Simulation summary

DFT-LDA run on Ag2PdO2 in C2/m, (110) surface, 8.5 Å film finished: work function = 5.72 eV
HSE06 hybrid DFT run on SeSn4Te3 in Cmmm, No. 65, neutral Se monovacancy (V_Se), supercell size: 32 atoms, reference: pure elements (remark: doubtful: it includes the strain energy of another functional's geometry) finished: formation energy = 2.42 eV
HSE06 hybrid DFT run on BiCPbSc4 in Cmcm, No. 63 finished: volume = 21.6 Å³/atom
DSH run on Bi12SnO20 in I23, P substituting for O (3-fold site), 1 in 20 finished: calculated gap between filled and empty levels = 1.710 eV, net spin moment of the cell = 1 μB, largest spin moment on one atom = 0.587 μB